When K diffusion via vacancies in Ni2Si in Pnma (substitutional on the Ni site, paired with a Ni vacancy, b < a < c setting) is calculated with optB86b-vdW on r2SCAN geometries (remark: not checked against measurements; the host rearranges differently round the pair and the lone vacancy; in the lowest pair an atom of Si has filled the Ni vacancy and left its own site empty), the impurity–vacancy binding energy (positive if attractive) is 0.65 eV.

We ran DFT-r2SCAN on Cu diffusion via vacancies in Ru2Al3 in I4/mmm (substitutional on the Al site, paired with V_Al) (remark: not checked against measurements) and found that its impurity–vacancy binding energy (positive if attractive) is 0.00 eV.